RPBE gives the Sc adatom on Al/Sc-terminated L12 Al3Sc(211) (ideal cut, lowest-energy termination) (remark: the same calculation in r2SCAN missed its lab check on pure metals' adatoms; uses lower magnetic states in which it wasn't relaxed) a migration barrier (along [01-1]) of 0.22 eV and an activation energy of diffusion, formation plus migration (along [01-1], stoichiometric crystal at 300 °C) of 1.51 eV.
harmonic transition-state theory on optB88-vdW//rev-vdW-DF2 gives the formation of Ru(acac)* and O* from RuO(acac)* on the Ru(0001) facet (acac: acetylacetonate) (remark: the same calculation in rev-vdW-DF2 missed its lab check on barriers) a log10 of the forward rate constant in s⁻¹ (200 °C) of 9.4, a log10 of the forward rate constant in s⁻¹ (300 °C) of 10.2, a log10 of the forward rate constant in s⁻¹ (400 °C) of 10.9 and a log10 of the backward rate constant in s⁻¹ (300 °C, per site at unit coverages) of 6.2.
rev-vdW-DF2 gives adsorbed HCl on NiAl(110) (mixed Al/Ni termination, O precoverage 8.5 nm⁻²) (surface cell area 0.94 nm²) (remark: this method missed its lab check on clean surfaces) an adsorption energy (negative if bound) of -0.26 eV and a change in adsorption energy from the clean surface (positive if weaker) of -0.03 eV.
optB88-vdW//rev-vdW-DF2 gives BHI* dissociation to BI* + H* at the (321) surface of molybdenum (remark: not checked against measurements) a reaction energy (each species adsorbed separately) of -0.10 eV.
r2SCAN+rVV10//rev-vdW-DF2 predicts that the reaction SiN* → N* + Si* on Si-terminated CoSi2(111) (remark: not checked against measurements; the surface itself rearranges) has a reaction energy (each species adsorbed separately) of 0.72 eV.
optB88-vdW//rev-vdW-DF2 gives the reaction Ti(N(CH3)2)(Cp)* → Ti(N(CH3)2)* + (Cp)* on Si-terminated C54-TiSi2(111) (remark: the same calculation in rev-vdW-DF2 missed its lab check; no saddle, and the path may rise further) an energy of the proposed path's top above the adsorbed reactant of 1.69 eV.
ωB97M-V/C-PCM//B3LYP-D4 with no outer waters predicts that the reaction [Hf(OH)4(H2O)2] + HNO2 ⇌ [Hf(NO2)(OH)3(H2O)2] + H2O in aqueous solution (ligand, in any protonation state: nitrite) (remark: not checked against measurements, and ωB97M-V/SMD's mean absolute error on binding constants is 8.1 log units) has a log10 of the equilibrium constant at 25 °C of 3.5.
GGA-PBEsol predicts that V_Si on the Si/Ta-terminated (110) surface of CuAl2-type Ta2Si (without reconstruction, thermodynamically most stable termination) (remark: the same calculation in r2SCAN missed its lab check on pure metals' adatoms; its lowest form is Ta vacancy plus Ta on Si's site; this ideal face wouldn't be stable in equilibrium) has a migration barrier (along [001]) of 0.81 eV, an activation energy of diffusion, formation plus migration (along [001], stoichiometric crystal at 300 °C) of 2.14 eV, a migration barrier counted from the lowest metastable state on its path (along [001]) of 0.68 eV, a migration barrier (across [001]) of 2.01 eV, an activation energy of diffusion, formation plus migration (across [001], stoichiometric crystal at 300 °C) of 3.33 eV and a migration barrier counted from the lowest metastable state on its path (across [001]) of 1.87 eV.
r2SCAN + T-matrix and Boltzmann transport gives a substitutional Sn impurity at the Ga site in wurtzite gallium nitride (direction-averaged, defect charge +1, carrier-phonon scattering not included) (remark: this method missed its lab check on dopants that give free carriers; the defect's scattering is probably a little low) a lattice thermal conductivity at 300 K (1e17 defects/cm³) of 240 W/(m K), a lattice thermal conductivity at 300 K (1e18 defects/cm³) of 239 W/(m K), a lattice thermal conductivity at 300 K (1e19 defects/cm³) of 225 W/(m K), a lattice thermal conductivity at 300 K (1e20 defects/cm³) of 160 W/(m K) and a lattice thermal conductivity at 300 K (1e21 defects/cm³) of 68.8 W/(m K).
rev-vdW-DF2//r2SCAN+rVV10 gives the reaction HfCl4 → HfCl3* + Cl* at a full inhibitor layer of aniline (bound by aniline + OH* → C6H6N* + H2O; 3.8 per nm²) on disordered RuO2 layer on Ru(0001), with 3.8 OH per nm² (a model of ruthenium's native oxide) (1.57 nm² cell) (remark: not checked against measurements; its electronic state is in doubt; one patch of a glass that a learned potential made; the top may be a constrained point on the way into the layer) a transition-state energy (relative to the separated reactants) of 0.99 eV and a shift of the transition-state energy by the inhibitor (inhibited less uninhibited surface, each at its best site) of 2.63 eV.
ωB97M-V//ωB97X-D3(BJ) predicts that the gas-phase fragmentation of POCl⁺ to Cl⁺ and neutral PO (remark: not checked against measurements) has a dissociation energy at 0 K of 5.77 eV.
r2SCAN+rVV10 gives SnBr4 on hydroxylated α-Al2O3(0001) with 15.3 bridging OH per nm² (associative (non-dissociative) adsorption at 0.73 nm⁻²) (remark: a bond of the surface opens) a net Bader charge on the adsorbate of -0.09 e and a vacuum level shift on adsorption of 1.20 eV.
transition-state theory on ωB97M(2)//PBE0-D3(BJ) gives the gas-phase reaction NbCl5 + HF → NbFCl4 + HCl (remark: not checked against measurements; the barrier from the reactants' complex may be much higher) a log10 of the rate per molecule in s⁻¹ under 100 Pa of the co-reactant (200 °C) of 2.5, a log10 of the rate per molecule in s⁻¹ under 100 Pa of the co-reactant (300 °C) of 2.6 and a log10 of the rate per molecule in s⁻¹ under 100 Pa of the co-reactant (400 °C) of 2.7.
HSE06 ΔSCF on r2SCAN geometries gives an O atom (of a hydroxyl; neighbours Ga at 1.96 Å (which has 5 O), Zn at 2.15 Å (5 O), In at 2.63 Å (4 O); H at 0.965 Å; 0.97 Å from the defect) at interstitial H (charge -1; as a hydroxyl; nearest metals Ga at 2.5 Å, Zn at 2.7 Å, In at 3.0 Å, In at 3.2 Å and Zn at 3.6 Å) in amorphous InGaZnO4 (remark: a learned potential made the glass; metals trap two of the electrons, and in HSE06 such forms are almost never as stable as charge +1; includes a lasting rearrangement of the glass; without the cell's charged background, about 0.2 eV higher per unit of positive charge) a core-level O 1s binding-energy shift (relative to its element's mean in the defect-free film) of 1.76 eV.
LAK gives an O vacancy in a stack of orthorhombic Hf0.5Zr0.5O2 between TiN(111) electrodes (distance to the outermost electrode plane 1.4 Å, interface 2, neighbours: 2 Hf, 3 Ti, sheet density 6.3×10¹³ cm⁻²) (remark: one site in one model) a number of Bader electrons that the electrode gains from the defect of 0.70.
HSE gives near-interfacial oxygen vacancy in the Al2O3/Ge(001) system (0.4 Å into the amorphous Al2O3 from interface 1, the upper (001) face of Ge against Al2O3, total charge +1, reaction: H in the O vacancy → the vacancy + H on a nearby anion) (remark: one path at one site in one model; an end point may not be fully relaxed; may include a change elsewhere in the stack; the path dips below its end; the products have a lower arrangement; not checked against measurements) a reaction energy (final less initial state) of 0.79 eV.
HSE predicts that an Al atom (bonded to 5 O at 1.80 to 1.86 Å; 4.7 Å into the amorphous Al2O3 from the interface) in a stack of amorphous Al2O3 on the (11-20) surface of ZnO (remark: one small model of the interface) has an intrinsic-atomic-orbital (IAO) charge of Al (ground state) of 1.32 e.
r2SCAN ΔSCF on r2SCAN+rVV10 geometries gives a C atom (in C6H6N; bonded to 2 C and N) of the adsorbed product of the step OH* + aniline → NHPh* + H2O on amorphous SiO2 with 4.1 OH per nm² (coverage 0.69 per nm²) (remark: not checked against measurements; one small patch, and a learned potential made the glass; the surface is metastable, as it has a lower form; the product may have lower forms) a core-level C 1s binding-energy shift (relative to C bonded to N and 2 C in gaseous aniline) of 0.00 eV, an initial-state part of the C 1s shift (relative to C bonded to N and 2 C in gaseous aniline) of 0.80 eV and a final-state (screening) part of the C 1s shift (relative to C bonded to N and 2 C in gaseous aniline) of -0.80 eV.
DD-PBE0 on HSE06 geometries predicts that a vacancy on the In sublattice in ZB indium phosphide (charge -1, spin 1, about C2v symmetry, nucleus: P with 3 In at 2.56 Å, with the most spin, mean of 2 alike) (remark: a lower, rearranged state exists; the ground state is unsure; the isotropic part lacks core polarization) has an isotropic ³¹P hyperfine coupling a of 119 MHz and an axial ³¹P hyperfine coupling b (A∥ = a + 2b) of 107 MHz.
LAK + Boltzmann transport with a constant mean free path predicts that Al1 La1 [Cmcm, #63] (r2SCAN-optimized geometry, lattice parameters a > b > c) (remark: not checked against measurements) has a transverse orbital magnetoresistance Δρ/ρ (averaged over three axes, with field times mean free path at 100 T nm) of 5.7 %, a transverse orbital magnetoresistance Δρ/ρ (averaged over three axes, with field times mean free path at 1000 T nm) of 130 %, a longitudinal orbital magnetoresistance Δρ/ρ (averaged over three axes, with field times mean free path at 100 T nm) of 1.9 % and a longitudinal orbital magnetoresistance Δρ/ρ (averaged over three axes, with field times mean free path at 1000 T nm) of 24 %.
HSE06 on r2SCAN+rVV10 geometries predicts that the antipolar Pbca phase of Hf0.25Zr0.75O2 with uncompensated oxygen vacancies at 4.69% of the oxygen sites (cell and ions relaxed to zero stress, single Zr24Hf8O61 SQS cell) (remark: not checked against measurements) has a highest filled level relative to the polar Pca21 phase's (aligned at the anions) of 0.01 eV and a lowest empty level relative to the polar Pca21 phase's (aligned at the anions) of -0.01 eV.
ωB97X-D3(BJ) predicts that gaseous InH3⁺ (doublet, in loosely held pieces, cation of: indium trihydride) has a harmonic wavenumber (mode 1 of 6 in ascending order) of 238 cm-1, a harmonic wavenumber (mode 2 of 6 in ascending order) of 423 cm-1, a harmonic wavenumber (mode 3 of 6 in ascending order) of 645 cm-1, a harmonic wavenumber (mode 4 of 6 in ascending order) of 657 cm-1, a harmonic wavenumber (mode 5 of 6 in ascending order) of 2020 cm-1 and a harmonic wavenumber (mode 6 of 6 in ascending order) of 2082 cm-1.
PBEsol on r2SCAN+rVV10 geometries predicts that a perovskite cell of 8 SrTiO3 units with 4 of its strontium atoms replaced by calcium (one quasi-random cell, (001) film at -2% biaxial strain, space group P42mc, pseudocubic axes a ≤ b) (remark: this method missed its lab check; for one orientation of the dopants) has an optical permittivity along a of 5.88, an optical permittivity along b of 5.88 and an optical permittivity along c of 5.17.
scalar-relativistic CCSD(T) predicts that an isolated neutral Ga–Cd atom pair (lowest state found, referenced to the free atoms) (remark: not checked against measurements) has an interaction energy (0.8 Å apart) of 428.1 eV, an interaction energy (0.9 Å apart) of 271.8 eV, an interaction energy (1 Å apart) of 172.4 eV, an interaction energy (1.1 Å apart) of 107.7 eV, an interaction energy (1.2 Å apart) of 68.00 eV and an interaction energy (1.3 Å apart) of 43.64 eV.